{"formula": "monoclinic Fe3CoMn3", "sg": "#8", "xc": "PET-OMat-S (machine-learned potential)", "bulk modulus B_0 [GPa]": 99}
{"formula": "trigonal GaInAl2O6", "sg": "#164", "xc": "PBEsol", "bulk modulus B_0 [GPa]": 205}
{"formula": "Fe3CoNi8", "sg": "Pmmm", "xc": "SevenNet-l3i5 (machine-learned potential)", "bulk modulus B_0 [GPa]": 196}
{"formula": "LaNi4Au", "sg": "P-6m2", "xc": "MACE-MPA-0 (machine-learned potential)", "bulk modulus B_0 [GPa]": 122}
{"formula": "LiScTe2", "sg": "R3m", "xc": "SevenNet-0 (machine-learned potential)", "bulk modulus B_0 [GPa]": 20}
{"formula": "NiAl2", "sg": "I4/mmm", "xc": "r2SCAN", "bulk modulus B_0 [GPa]": 140}
{"formula": "tetragonal In2AlAs3", "sg": "#119", "xc": "r2SCAN", "bulk modulus B_0 [GPa]": 64}
{"formula": "tetragonal HfZrZn6", "sg": "#107", "xc": "PET-OMat-S (machine-learned potential)", "bulk modulus B_0 [GPa]": 93}